Relaxed structures from a DFT study of these cases:
- a 2-atom Sn cluster on bare ZrN(100)
- a single Sn adatom on bare ZrN(100)
- a 3-atom Sn cluster on bare ZrN(100)
- a 4-atom Sn cluster on bare ZrN(100)
- a 5-atom Sn cluster on bare ZrN(100)
- a 6-atom Sn cluster on bare ZrN(100)

They can include metastable forms and reference structures, such as a clean host or a free molecule. Learned potentials proposed many of the starting structures, and made any amorphous part.

A slab (N52SnZr52), relaxed in r2SCAN+rVV10 with the first 52 atoms held:
105
Lattice="11.6696 0 0 0 11.6696 0 0 0 25.4" pbc="T T F"
N 0 0 2
Zr 2.244 0.449 2
N 4.488 0.898 2
Zr 6.732 1.346 2
N 8.977 1.795 2
Zr 11.221 2.244 2
N 1.795 2.693 2
Zr 4.04 3.142 2
N 6.284 3.591 2
Zr 8.528 4.04 2
N 10.772 4.488 2
Zr 1.346 4.937 2
N 3.591 5.386 2
Zr 5.835 5.835 2
N 8.079 6.284 2
Zr 10.323 6.732 2
N 0.898 7.181 2
Zr 3.142 7.63 2
N 5.386 8.079 2
Zr 7.63 8.528 2
N 9.874 8.977 2
Zr 0.449 9.425 2
N 2.693 9.874 2
Zr 4.937 10.323 2
N 7.181 10.772 2
Zr 9.425 11.221 2
Zr 0 0 4.289
N 2.244 0.449 4.289
Zr 4.488 0.898 4.289
N 6.732 1.346 4.289
Zr 8.977 1.795 4.289
N 11.221 2.244 4.289
Zr 1.795 2.693 4.289
N 4.04 3.142 4.289
Zr 6.284 3.591 4.289
N 8.528 4.04 4.289
Zr 10.772 4.488 4.289
N 1.346 4.937 4.289
Zr 3.591 5.386 4.289
N 5.835 5.835 4.289
Zr 8.079 6.284 4.289
N 10.323 6.732 4.289
Zr 0.898 7.181 4.289
N 3.142 7.63 4.289
Zr 5.386 8.079 4.289
N 7.63 8.528 4.289
Zr 9.874 8.977 4.289
N 0.449 9.425 4.289
Zr 2.693 9.874 4.289
N 4.937 10.323 4.289
Zr 7.181 10.772 4.289
N 9.425 11.221 4.289
N 11.668 0.007 6.609
Zr 2.247 0.45 6.58
N 4.495 0.899 6.609
Zr 6.736 1.353 6.571
Zr 11.214 2.248 6.572
N 1.79 2.69 6.606
Zr 4.042 3.144 6.575
Zr 8.528 4.04 6.581
Zr 1.345 4.935 6.575
N 3.596 5.389 6.606
Zr 5.841 5.831 6.571
Zr 10.319 6.726 6.571
N 0.891 7.18 6.609
Zr 3.139 7.629 6.58
N 5.388 8.072 6.608
Zr 7.632 8.526 6.575
N 9.877 8.971 6.606
Zr 0.448 9.428 6.58
N 2.693 9.874 6.602
Zr 4.938 10.321 6.58
N 7.179 10.777 6.606
Zr 9.424 11.223 6.575
N 8.975 1.801 6.665
N 6.289 3.592 6.665
N 10.767 4.487 6.665
N 8.08 6.278 6.665
N 8.528 4.04 8.728
Zr 4.482 0.887 8.777
N 6.722 1.328 8.849
N 11.239 2.233 8.849
Zr 1.808 2.689 8.775
Zr 3.578 5.39 8.775
N 5.816 5.846 8.849
N 10.334 6.751 8.848
Zr 0.904 7.192 8.777
Zr 5.375 8.086 8.777
Zr 9.878 8.989 8.775
Zr 2.693 9.874 8.778
Zr 7.177 10.759 8.775
Zr 0.011 11.663 8.777
N 2.242 0.447 8.928
Zr 8.983 1.756 8.884
N 4.049 3.142 8.934
Zr 6.244 3.584 8.884
Zr 10.811 4.495 8.884
N 1.337 4.937 8.934
Zr 8.072 6.323 8.884
N 3.144 7.632 8.928
N 7.63 8.518 8.934
N 0.451 9.423 8.928
N 4.936 10.325 8.928
N 9.425 11.23 8.934
Sn 8.528 4.04 10.967

A slab (N52SnZr52), relaxed in RPBE with the first 52 atoms held:
105
Lattice="11.6696 0 0 0 11.6696 0 0 0 25.4" pbc="T T F"
N 0 0 2
Zr 2.244 0.449 2
N 4.488 0.898 2
Zr 6.732 1.346 2
N 8.977 1.795 2
Zr 11.221 2.244 2
N 1.795 2.693 2
Zr 4.04 3.142 2
N 6.284 3.591 2
Zr 8.528 4.04 2
N 10.772 4.488 2
Zr 1.346 4.937 2
N 3.591 5.386 2
Zr 5.835 5.835 2
N 8.079 6.284 2
Zr 10.323 6.732 2
N 0.898 7.181 2
Zr 3.142 7.63 2
N 5.386 8.079 2
Zr 7.63 8.528 2
N 9.874 8.977 2
Zr 0.449 9.425 2
N 2.693 9.874 2
Zr 4.937 10.323 2
N 7.181 10.772 2
Zr 9.425 11.221 2
Zr 0 0 4.289
N 2.244 0.449 4.289
Zr 4.488 0.898 4.289
N 6.732 1.346 4.289
Zr 8.977 1.795 4.289
N 11.221 2.244 4.289
Zr 1.795 2.693 4.289
N 4.04 3.142 4.289
Zr 6.284 3.591 4.289
N 8.528 4.04 4.289
Zr 10.772 4.488 4.289
N 1.346 4.937 4.289
Zr 3.591 5.386 4.289
N 5.835 5.835 4.289
Zr 8.079 6.284 4.289
N 10.323 6.732 4.289
Zr 0.898 7.181 4.289
N 3.142 7.63 4.289
Zr 5.386 8.079 4.289
N 7.63 8.528 4.289
Zr 9.874 8.977 4.289
N 0.449 9.425 4.289
Zr 2.693 9.874 4.289
N 4.937 10.323 4.289
Zr 7.181 10.772 4.289
N 9.425 11.221 4.289
N -0.001 0.006 6.638
Zr 2.246 0.45 6.62
N 4.494 0.899 6.638
Zr 6.736 1.352 6.612
Zr 11.216 2.247 6.613
N 1.791 2.69 6.635
Zr 4.041 3.144 6.615
Zr 8.528 4.04 6.624
Zr 1.345 4.935 6.615
N 3.595 5.389 6.635
Zr 5.84 5.832 6.613
Zr 10.32 6.728 6.612
N 0.892 7.18 6.638
Zr 3.14 7.629 6.62
N 5.387 8.073 6.638
Zr 7.632 8.526 6.616
N 9.877 8.972 6.635
Zr 0.448 9.428 6.62
N 2.693 9.874 6.634
Zr 4.938 10.321 6.62
N 7.179 10.777 6.635
Zr 9.424 11.223 6.616
N 8.976 1.801 6.697
N 6.289 3.591 6.696
N 10.767 4.488 6.697
N 8.08 6.278 6.697
Zr 4.481 0.886 8.834
Zr 1.809 2.689 8.83
N 8.528 4.039 8.8
Zr 3.577 5.39 8.83
Zr 0.905 7.193 8.834
Zr 5.375 8.086 8.834
Zr 9.879 8.99 8.83
Zr 2.693 9.874 8.836
Zr 7.177 10.759 8.83
Zr 0.011 11.662 8.834
N 6.721 1.328 8.928
Zr 8.983 1.755 8.942
N 11.24 2.233 8.928
Zr 6.243 3.584 8.942
Zr 10.812 4.495 8.942
N 5.816 5.846 8.929
Zr 8.072 6.324 8.942
N 10.335 6.751 8.929
N 2.242 0.447 9.007
N 4.048 3.142 9.017
N 1.338 4.937 9.017
N 3.144 7.632 9.008
N 7.63 8.52 9.017
N 0.451 9.423 9.007
N 4.935 10.325 9.008
N 9.426 11.229 9.017
Sn 8.527 4.04 11.085

A slab (N52SnZr52), relaxed in PBEsol with the first 52 atoms held:
105
Lattice="11.6696 0 0 0 11.6696 0 0 0 25.4" pbc="T T F"
N 0 0 2
Zr 2.244 0.449 2
N 4.488 0.898 2
Zr 6.732 1.346 2
N 8.977 1.795 2
Zr 11.221 2.244 2
N 1.795 2.693 2
Zr 4.04 3.142 2
N 6.284 3.591 2
Zr 8.528 4.04 2
N 10.772 4.488 2
Zr 1.346 4.937 2
N 3.591 5.386 2
Zr 5.835 5.835 2
N 8.079 6.284 2
Zr 10.323 6.732 2
N 0.898 7.181 2
Zr 3.142 7.63 2
N 5.386 8.079 2
Zr 7.63 8.528 2
N 9.874 8.977 2
Zr 0.449 9.425 2
N 2.693 9.874 2
Zr 4.937 10.323 2
N 7.181 10.772 2
Zr 9.425 11.221 2
Zr 0 0 4.289
N 2.244 0.449 4.289
Zr 4.488 0.898 4.289
N 6.732 1.346 4.289
Zr 8.977 1.795 4.289
N 11.221 2.244 4.289
Zr 1.795 2.693 4.289
N 4.04 3.142 4.289
Zr 6.284 3.591 4.289
N 8.528 4.04 4.289
Zr 10.772 4.488 4.289
N 1.346 4.937 4.289
Zr 3.591 5.386 4.289
N 5.835 5.835 4.289
Zr 8.079 6.284 4.289
N 10.323 6.732 4.289
Zr 0.898 7.181 4.289
N 3.142 7.63 4.289
Zr 5.386 8.079 4.289
N 7.63 8.528 4.289
Zr 9.874 8.977 4.289
N 0.449 9.425 4.289
Zr 2.693 9.874 4.289
N 4.937 10.323 4.289
Zr 7.181 10.772 4.289
N 9.425 11.221 4.289
N -0.001 0.005 6.581
Zr 2.246 0.45 6.555
N 4.494 0.899 6.581
Zr 6.736 1.352 6.551
N 8.976 1.799 6.628
Zr 11.215 2.247 6.551
N 1.791 2.69 6.578
Zr 4.041 3.144 6.552
N 6.287 3.591 6.628
Zr 8.528 4.04 6.565
N 10.769 4.488 6.628
Zr 1.345 4.935 6.552
N 3.595 5.389 6.578
Zr 5.84 5.832 6.551
N 8.08 6.28 6.628
Zr 10.32 6.727 6.551
N 0.892 7.18 6.581
Zr 3.14 7.629 6.555
N 5.387 8.074 6.581
Zr 7.632 8.527 6.552
N 9.877 8.972 6.578
Zr 0.448 9.427 6.555
N 2.693 9.874 6.577
Zr 4.938 10.321 6.555
N 7.178 10.777 6.578
Zr 9.424 11.222 6.552
Zr 4.482 0.887 8.73
Zr 1.807 2.689 8.728
N 8.528 4.04 8.696
Zr 3.579 5.39 8.728
Zr 0.904 7.192 8.73
Zr 5.375 8.085 8.73
Zr 9.878 8.989 8.728
Zr 2.693 9.874 8.731
Zr 7.177 10.76 8.728
Zr 0.011 11.664 8.73
N 6.72 1.325 8.821
Zr 8.984 1.754 8.82
N 11.242 2.231 8.821
Zr 6.242 3.583 8.82
Zr 10.813 4.496 8.82
N 5.814 5.848 8.821
Zr 8.072 6.325 8.82
N 10.336 6.754 8.821
N 2.243 0.446 8.883
N 4.046 3.141 8.892
N 1.34 4.938 8.892
N 3.143 7.633 8.883
N 7.629 8.521 8.892
N 0.452 9.424 8.883
N 4.934 10.325 8.883
N 9.426 11.228 8.892
Sn 8.528 4.039 10.904

A slab (N52Sn2Zr52), relaxed in r2SCAN+rVV10 with the first 52 atoms held:
106
Lattice="11.6696 0 0 0 11.6696 0 0 0 25.4" pbc="T T F"
N 0 0 2
Zr 2.244 0.449 2
N 4.488 0.898 2
Zr 6.732 1.346 2
N 8.977 1.795 2
Zr 11.221 2.244 2
N 1.795 2.693 2
Zr 4.04 3.142 2
N 6.284 3.591 2
Zr 8.528 4.04 2
N 10.772 4.488 2
Zr 1.346 4.937 2
N 3.591 5.386 2
Zr 5.835 5.835 2
N 8.079 6.284 2
Zr 10.323 6.732 2
N 0.898 7.181 2
Zr 3.142 7.63 2
N 5.386 8.079 2
Zr 7.63 8.528 2
N 9.874 8.977 2
Zr 0.449 9.425 2
N 2.693 9.874 2
Zr 4.937 10.323 2
N 7.181 10.772 2
Zr 9.425 11.221 2
Zr 0 0 4.289
N 2.244 0.449 4.289
Zr 4.488 0.898 4.289
N 6.732 1.346 4.289
Zr 8.977 1.795 4.289
N 11.221 2.244 4.289
Zr 1.795 2.693 4.289
N 4.04 3.142 4.289
Zr 6.284 3.591 4.289
N 8.528 4.04 4.289
Zr 10.772 4.488 4.289
N 1.346 4.937 4.289
Zr 3.591 5.386 4.289
N 5.835 5.835 4.289
Zr 8.079 6.284 4.289
N 10.323 6.732 4.289
Zr 0.898 7.181 4.289
N 3.142 7.63 4.289
Zr 5.386 8.079 4.289
N 7.63 8.528 4.289
Zr 9.874 8.977 4.289
N 0.449 9.425 4.289
Zr 2.693 9.874 4.289
N 4.937 10.323 4.289
Zr 7.181 10.772 4.289
N 9.425 11.221 4.289
Zr 2.248 0.443 6.57
N 4.496 0.899 6.601
Zr 6.742 1.359 6.582
N 8.98 1.805 6.644
Zr 11.22 2.243 6.562
N 1.798 2.69 6.604
Zr 4.055 3.142 6.577
N 6.296 3.6 6.646
Zr 8.529 4.044 6.587
Zr 1.347 4.935 6.564
N 3.591 5.386 6.605
Zr 5.835 5.837 6.564
Zr 10.322 6.727 6.587
N 0.885 7.172 6.646
Zr 3.126 7.63 6.578
N 5.383 8.082 6.603
Zr 7.631 8.529 6.562
N 9.871 8.967 6.644
Zr 0.439 9.413 6.582
N 2.686 9.873 6.601
Zr 4.934 10.329 6.57
N 7.178 10.774 6.606
Zr 9.425 11.221 6.585
N 0.003 11.668 6.606
N 10.771 4.486 6.664
N 8.079 6.286 6.664
Zr 4.493 0.893 8.776
Zr 8.994 1.739 8.847
Zr 1.83 2.676 8.766
Zr 6.235 3.588 8.849
N 8.544 4.062 8.771
Zr 3.591 5.386 8.772
N 10.307 6.71 8.771
Zr 0.947 7.184 8.849
Zr 5.351 8.096 8.766
Zr 9.857 9.033 8.847
Zr 2.688 9.879 8.776
Zr 7.171 10.776 8.775
Zr 0.011 11.665 8.775
N 2.251 0.44 8.921
N 6.726 1.344 8.891
N 11.257 2.229 8.864
N 4.049 3.138 8.939
Zr 10.85 4.432 8.897
N 1.37 4.914 8.866
N 5.811 5.858 8.866
Zr 8.001 6.34 8.897
N 3.132 7.634 8.939
N 7.593 8.543 8.864
N 0.455 9.428 8.891
N 4.931 10.332 8.921
N 9.425 11.221 8.954
Sn 8.543 4.058 11.012
Sn 10.308 6.714 11.013

A slab (N52Sn2Zr52), relaxed in RPBE with the first 52 atoms held:
106
Lattice="11.6696 0 0 0 11.6696 0 0 0 25.4" pbc="T T F"
N 0 0 2
Zr 2.244 0.449 2
N 4.488 0.898 2
Zr 6.732 1.346 2
N 8.977 1.795 2
Zr 11.221 2.244 2
N 1.795 2.693 2
Zr 4.04 3.142 2
N 6.284 3.591 2
Zr 8.528 4.04 2
N 10.772 4.488 2
Zr 1.346 4.937 2
N 3.591 5.386 2
Zr 5.835 5.835 2
N 8.079 6.284 2
Zr 10.323 6.732 2
N 0.898 7.181 2
Zr 3.142 7.63 2
N 5.386 8.079 2
Zr 7.63 8.528 2
N 9.874 8.977 2
Zr 0.449 9.425 2
N 2.693 9.874 2
Zr 4.937 10.323 2
N 7.181 10.772 2
Zr 9.425 11.221 2
Zr 0 0 4.289
N 2.244 0.449 4.289
Zr 4.488 0.898 4.289
N 6.732 1.346 4.289
Zr 8.977 1.795 4.289
N 11.221 2.244 4.289
Zr 1.795 2.693 4.289
N 4.04 3.142 4.289
Zr 6.284 3.591 4.289
N 8.528 4.04 4.289
Zr 10.772 4.488 4.289
N 1.346 4.937 4.289
Zr 3.591 5.386 4.289
N 5.835 5.835 4.289
Zr 8.079 6.284 4.289
N 10.323 6.732 4.289
Zr 0.898 7.181 4.289
N 3.142 7.63 4.289
Zr 5.386 8.079 4.289
N 7.63 8.528 4.289
Zr 9.874 8.977 4.289
N 0.449 9.425 4.289
Zr 2.693 9.874 4.289
N 4.937 10.323 4.289
Zr 7.181 10.772 4.289
N 9.425 11.221 4.289
Zr 2.247 0.444 6.608
N 4.494 0.899 6.632
Zr 6.741 1.357 6.624
Zr 11.221 2.243 6.604
N 1.798 2.689 6.631
Zr 4.053 3.141 6.617
Zr 8.529 4.043 6.632
Zr 1.347 4.935 6.605
N 3.591 5.386 6.632
Zr 5.834 5.837 6.605
Zr 10.322 6.729 6.632
Zr 3.128 7.631 6.617
N 5.383 8.083 6.631
Zr 7.63 8.529 6.604
Zr 0.44 9.415 6.624
N 2.687 9.873 6.632
Zr 4.934 10.328 6.608
N 7.178 10.774 6.633
Zr 9.425 11.221 6.625
N 0.003 11.668 6.633
N 8.98 1.805 6.672
N 6.295 3.599 6.674
N 10.77 4.488 6.694
N 8.081 6.284 6.694
N 0.887 7.173 6.674
N 9.871 8.967 6.672
Zr 4.494 0.893 8.832
Zr 1.829 2.676 8.821
Zr 3.591 5.386 8.826
Zr 5.352 8.096 8.821
Zr 2.688 9.879 8.832
Zr 7.17 10.776 8.83
Zr 0.011 11.665 8.83
Zr 8.992 1.74 8.898
N 11.256 2.228 8.947
Zr 6.235 3.587 8.9
N 8.542 4.06 8.856
N 1.371 4.915 8.948
N 5.811 5.857 8.948
N 10.309 6.712 8.856
Zr 0.946 7.185 8.9
N 7.595 8.544 8.947
Zr 9.859 9.032 8.899
N 2.251 0.441 8.998
N 6.726 1.344 8.974
N 4.048 3.138 9.02
Zr 10.847 4.434 8.951
Zr 8.005 6.338 8.951
N 3.133 7.634 9.02
N 0.455 9.428 8.974
N 4.931 10.332 8.998
N 9.425 11.221 9.036
Sn 8.545 4.062 11.16
Sn 10.306 6.71 11.16

A slab (N52Sn2Zr52), relaxed in PBEsol with the first 52 atoms held:
106
Lattice="11.6696 0 0 0 11.6696 0 0 0 25.4" pbc="T T F"
N 0 0 2
Zr 2.244 0.449 2
N 4.488 0.898 2
Zr 6.732 1.346 2
N 8.977 1.795 2
Zr 11.221 2.244 2
N 1.795 2.693 2
Zr 4.04 3.142 2
N 6.284 3.591 2
Zr 8.528 4.04 2
N 10.772 4.488 2
Zr 1.346 4.937 2
N 3.591 5.386 2
Zr 5.835 5.835 2
N 8.079 6.284 2
Zr 10.323 6.732 2
N 0.898 7.181 2
Zr 3.142 7.63 2
N 5.386 8.079 2
Zr 7.63 8.528 2
N 9.874 8.977 2
Zr 0.449 9.425 2
N 2.693 9.874 2
Zr 4.937 10.323 2
N 7.181 10.772 2
Zr 9.425 11.221 2
Zr 0 0 4.289
N 2.244 0.449 4.289
Zr 4.488 0.898 4.289
N 6.732 1.346 4.289
Zr 8.977 1.795 4.289
N 11.221 2.244 4.289
Zr 1.795 2.693 4.289
N 4.04 3.142 4.289
Zr 6.284 3.591 4.289
N 8.528 4.04 4.289
Zr 10.772 4.488 4.289
N 1.346 4.937 4.289
Zr 3.591 5.386 4.289
N 5.835 5.835 4.289
Zr 8.079 6.284 4.289
N 10.323 6.732 4.289
Zr 0.898 7.181 4.289
N 3.142 7.63 4.289
Zr 5.386 8.079 4.289
N 7.63 8.528 4.289
Zr 9.874 8.977 4.289
N 0.449 9.425 4.289
Zr 2.693 9.874 4.289
N 4.937 10.323 4.289
Zr 7.181 10.772 4.289
N 9.425 11.221 4.289
Zr 2.247 0.443 6.546
Zr 11.221 2.242 6.542
Zr 1.348 4.935 6.544
Zr 5.833 5.837 6.544
Zr 7.63 8.53 6.542
Zr 4.934 10.329 6.546
N 4.494 0.899 6.576
Zr 6.741 1.358 6.559
N 8.98 1.803 6.609
N 1.799 2.689 6.575
Zr 4.053 3.142 6.553
N 6.292 3.599 6.61
Zr 8.529 4.044 6.57
N 10.772 4.486 6.618
N 3.591 5.386 6.576
N 8.079 6.286 6.618
Zr 10.322 6.728 6.569
N 0.889 7.173 6.611
Zr 3.128 7.63 6.553
N 5.382 8.083 6.575
N 9.871 8.97 6.609
Zr 0.44 9.414 6.559
N 2.687 9.873 6.576
N 7.178 10.775 6.577
Zr 9.425 11.221 6.56
N 0.003 11.666 6.577
Zr 4.494 0.893 8.729
Zr 1.828 2.677 8.72
N 8.544 4.062 8.743
Zr 3.591 5.386 8.726
N 10.307 6.71 8.743
Zr 5.353 8.095 8.721
Zr 2.687 9.879 8.73
Zr 7.171 10.776 8.728
Zr 0.01 11.665 8.728
Zr 8.994 1.74 8.787
N 11.259 2.225 8.835
Zr 6.235 3.588 8.789
Zr 10.853 4.43 8.822
N 1.375 4.913 8.838
N 5.807 5.859 8.838
Zr 7.998 6.342 8.822
Zr 0.946 7.184 8.789
N 7.592 8.547 8.835
Zr 9.857 9.032 8.788
N 2.252 0.44 8.876
N 6.725 1.342 8.858
N 4.048 3.136 8.895
N 3.133 7.636 8.895
N 0.456 9.43 8.858
N 4.929 10.332 8.876
N 9.425 11.221 8.909
Sn 8.559 4.083 10.962
Sn 10.292 6.689 10.961

A slab (N52Sn3Zr52), relaxed in r2SCAN+rVV10 with the first 52 atoms held:
107
Lattice="11.6696 0 0 0 11.6696 0 0 0 25.4" pbc="T T F"
N 0 0 2
Zr 2.244 0.449 2
N 4.488 0.898 2
Zr 6.732 1.346 2
N 8.977 1.795 2
Zr 11.221 2.244 2
N 1.795 2.693 2
Zr 4.04 3.142 2
N 6.284 3.591 2
Zr 8.528 4.04 2
N 10.772 4.488 2
Zr 1.346 4.937 2
N 3.591 5.386 2
Zr 5.835 5.835 2
N 8.079 6.284 2
Zr 10.323 6.732 2
N 0.898 7.181 2
Zr 3.142 7.63 2
N 5.386 8.079 2
Zr 7.63 8.528 2
N 9.874 8.977 2
Zr 0.449 9.425 2
N 2.693 9.874 2
Zr 4.937 10.323 2
N 7.181 10.772 2
Zr 9.425 11.221 2
Zr 0 0 4.289
N 2.244 0.449 4.289
Zr 4.488 0.898 4.289
N 6.732 1.346 4.289
Zr 8.977 1.795 4.289
N 11.221 2.244 4.289
Zr 1.795 2.693 4.289
N 4.04 3.142 4.289
Zr 6.284 3.591 4.289
N 8.528 4.04 4.289
Zr 10.772 4.488 4.289
N 1.346 4.937 4.289
Zr 3.591 5.386 4.289
N 5.835 5.835 4.289
Zr 8.079 6.284 4.289
N 10.323 6.732 4.289
Zr 0.898 7.181 4.289
N 3.142 7.63 4.289
Zr 5.386 8.079 4.289
N 7.63 8.528 4.289
Zr 9.874 8.977 4.289
N 0.449 9.425 4.289
Zr 2.693 9.874 4.289
N 4.937 10.323 4.289
Zr 7.181 10.772 4.289
N 9.425 11.221 4.289
N 0.013 0.006 6.648
Zr 2.253 0.461 6.583
Zr 6.73 1.347 6.56
N 8.981 1.797 6.608
Zr 11.233 2.244 6.562
Zr 4.04 3.142 6.599
Zr 8.516 4.039 6.562
N 10.767 4.487 6.608
Zr 1.349 4.937 6.56
Zr 5.826 5.822 6.583
N 8.066 6.278 6.648
Zr 10.313 6.736 6.568
N 0.895 7.187 6.605
Zr 3.142 7.631 6.563
Zr 7.628 8.517 6.567
N 9.874 8.977 6.601
Zr 0.451 9.436 6.567
Zr 4.937 10.322 6.563
N 7.184 10.766 6.605
Zr 9.436 11.217 6.568
N 4.489 0.9 6.674
N 1.802 2.698 6.673
N 6.277 3.586 6.673
N 3.59 5.384 6.674
N 5.386 8.072 6.654
N 2.693 9.881 6.654
N 2.242 0.455 8.738
N 5.837 5.829 8.737
Zr 8.989 1.785 8.768
N 4.04 3.142 8.825
Zr 10.759 4.498 8.768
Zr 0.868 7.185 8.766
Zr 9.874 8.977 8.772
Zr 7.211 10.768 8.766
Zr 4.553 0.85 8.912
N 6.768 1.325 8.881
N 11.202 2.259 8.865
Zr 1.732 2.737 8.914
Zr 6.347 3.546 8.914
N 8.547 4.024 8.864
N 1.312 4.958 8.881
Zr 3.526 5.434 8.912
Zr 8.122 6.292 8.855
N 10.309 6.739 8.934
N 3.115 7.651 8.875
Zr 5.386 8.122 8.855
N 7.642 8.536 8.866
N 0.436 9.417 8.865
Zr 2.693 9.831 8.855
N 4.964 10.303 8.875
N 9.439 11.214 8.934
Zr 11.627 11.661 8.855
Sn 2.227 0.428 10.971
Sn 5.851 5.855 10.97
Sn 4.039 3.142 11.132

A slab (N52Sn3Zr52), relaxed in r2SCAN+rVV10 with the first 52 atoms held:
107
Lattice="11.6696 0 0 0 11.6696 0 0 0 25.4" pbc="T T F"
N 0 0 2
Zr 2.244 0.449 2
N 4.488 0.898 2
Zr 6.732 1.346 2
N 8.977 1.795 2
Zr 11.221 2.244 2
N 1.795 2.693 2
Zr 4.04 3.142 2
N 6.284 3.591 2
Zr 8.528 4.04 2
N 10.772 4.488 2
Zr 1.346 4.937 2
N 3.591 5.386 2
Zr 5.835 5.835 2
N 8.079 6.284 2
Zr 10.323 6.732 2
N 0.898 7.181 2
Zr 3.142 7.63 2
N 5.386 8.079 2
Zr 7.63 8.528 2
N 9.874 8.977 2
Zr 0.449 9.425 2
N 2.693 9.874 2
Zr 4.937 10.323 2
N 7.181 10.772 2
Zr 9.425 11.221 2
Zr 0 0 4.289
N 2.244 0.449 4.289
Zr 4.488 0.898 4.289
N 6.732 1.346 4.289
Zr 8.977 1.795 4.289
N 11.221 2.244 4.289
Zr 1.795 2.693 4.289
N 4.04 3.142 4.289
Zr 6.284 3.591 4.289
N 8.528 4.04 4.289
Zr 10.772 4.488 4.289
N 1.346 4.937 4.289
Zr 3.591 5.386 4.289
N 5.835 5.835 4.289
Zr 8.079 6.284 4.289
N 10.323 6.732 4.289
Zr 0.898 7.181 4.289
N 3.142 7.63 4.289
Zr 5.386 8.079 4.289
N 7.63 8.528 4.289
Zr 9.874 8.977 4.289
N 0.449 9.425 4.289
Zr 2.693 9.874 4.289
N 4.937 10.323 4.289
Zr 7.181 10.772 4.289
N 9.425 11.221 4.289
Zr 2.242 0.457 6.575
N 4.485 0.903 6.647
Zr 6.731 1.351 6.576
N 8.985 1.795 6.635
Zr 11.236 2.249 6.571
Zr 4.024 3.138 6.57
N 6.275 3.591 6.635
Zr 8.529 4.035 6.576
N 10.775 4.483 6.647
Zr 1.349 4.929 6.576
Zr 5.83 5.83 6.572
N 8.075 6.278 6.608
Zr 10.325 6.727 6.577
N 0.9 7.172 6.609
Zr 3.14 7.63 6.579
N 5.387 8.075 6.603
Zr 7.63 8.528 6.575
N 9.874 8.98 6.603
Zr 0.45 9.426 6.579
N 2.691 9.884 6.609
Zr 4.935 10.328 6.577
N 7.185 10.777 6.608
Zr 9.431 11.226 6.572
N 0.001 0.005 6.652
N 1.795 2.693 6.672
N 3.59 5.381 6.652
N 2.245 0.445 8.836
Zr 8.931 1.782 8.833
N 11.252 2.246 8.784
N 4.008 3.14 8.784
Zr 6.329 3.603 8.833
N 1.346 4.941 8.838
Zr 8.074 6.293 8.777
Zr 0.894 7.197 8.781
Zr 5.387 8.093 8.775
Zr 9.873 8.963 8.775
Zr 2.696 9.859 8.781
Zr 7.186 10.762 8.777
Zr 4.514 0.858 8.851
N 6.749 1.333 8.881
Zr 1.795 2.694 8.943
N 8.511 4.053 8.882
Zr 10.746 4.529 8.85
Zr 3.592 5.435 8.854
N 5.843 5.854 8.864
N 10.323 6.731 8.934
N 3.145 7.626 8.938
N 7.63 8.528 8.923
N 0.446 9.43 8.938
N 4.937 10.325 8.934
N 9.417 11.201 8.864
Zr 11.668 11.621 8.854
Sn 11.015 2.207 11.082
Sn 4.244 3.183 11.082
Sn 1.801 2.663 12.317

A slab (N52Sn3Zr52), relaxed in RPBE with the first 52 atoms held:
107
Lattice="11.6696 0 0 0 11.6696 0 0 0 25.4" pbc="T T F"
N 0 0 2
Zr 2.244 0.449 2
N 4.488 0.898 2
Zr 6.732 1.346 2
N 8.977 1.795 2
Zr 11.221 2.244 2
N 1.795 2.693 2
Zr 4.04 3.142 2
N 6.284 3.591 2
Zr 8.528 4.04 2
N 10.772 4.488 2
Zr 1.346 4.937 2
N 3.591 5.386 2
Zr 5.835 5.835 2
N 8.079 6.284 2
Zr 10.323 6.732 2
N 0.898 7.181 2
Zr 3.142 7.63 2
N 5.386 8.079 2
Zr 7.63 8.528 2
N 9.874 8.977 2
Zr 0.449 9.425 2
N 2.693 9.874 2
Zr 4.937 10.323 2
N 7.181 10.772 2
Zr 9.425 11.221 2
Zr 0 0 4.289
N 2.244 0.449 4.289
Zr 4.488 0.898 4.289
N 6.732 1.346 4.289
Zr 8.977 1.795 4.289
N 11.221 2.244 4.289
Zr 1.795 2.693 4.289
N 4.04 3.142 4.289
Zr 6.284 3.591 4.289
N 8.528 4.04 4.289
Zr 10.772 4.488 4.289
N 1.346 4.937 4.289
Zr 3.591 5.386 4.289
N 5.835 5.835 4.289
Zr 8.079 6.284 4.289
N 10.323 6.732 4.289
Zr 0.898 7.181 4.289
N 3.142 7.63 4.289
Zr 5.386 8.079 4.289
N 7.63 8.528 4.289
Zr 9.874 8.977 4.289
N 0.449 9.425 4.289
Zr 2.693 9.874 4.289
N 4.937 10.323 4.289
Zr 7.181 10.772 4.289
N 9.425 11.221 4.289
Zr 2.252 0.46 6.629
Zr 6.731 1.346 6.601
N 8.981 1.797 6.633
Zr 11.231 2.245 6.603
Zr 4.04 3.142 6.645
Zr 8.518 4.038 6.603
N 10.767 4.487 6.633
Zr 1.348 4.938 6.601
Zr 5.827 5.824 6.63
Zr 10.315 6.735 6.606
N 0.895 7.187 6.629
Zr 3.141 7.63 6.603
Zr 7.628 8.52 6.607
N 9.874 8.977 6.629
Zr 0.45 9.434 6.607
Zr 4.938 10.323 6.603
N 7.184 10.767 6.629
Zr 9.433 11.218 6.606
N 0.012 0.005 6.676
N 4.487 0.901 6.699
N 1.803 2.696 6.698
N 6.277 3.588 6.698
N 3.592 5.383 6.699
N 8.067 6.278 6.676
N 5.386 8.072 6.679
N 2.693 9.882 6.679
N 2.243 0.455 8.821
Zr 8.988 1.786 8.821
Zr 10.76 4.498 8.821
N 5.836 5.829 8.822
Zr 0.868 7.184 8.819
Zr 9.874 8.977 8.826
Zr 7.211 10.769 8.819
N 11.202 2.258 8.947
N 4.04 3.142 8.911
N 8.547 4.025 8.947
Zr 8.123 6.293 8.905
Zr 5.387 8.123 8.903
N 7.643 8.537 8.947
N 0.436 9.417 8.947
Zr 2.692 9.83 8.903
Zr 11.626 11.66 8.905
Zr 4.55 0.852 8.961
N 6.767 1.326 8.969
Zr 1.734 2.736 8.963
Zr 6.345 3.548 8.963
N 1.312 4.957 8.969
Zr 3.529 5.432 8.961
N 10.311 6.739 9.014
N 3.116 7.649 8.959
N 4.963 10.304 8.96
N 9.438 11.214 9.014
Sn 2.228 0.432 11.109
Sn 5.851 5.852 11.109
Sn 4.039 3.142 11.296
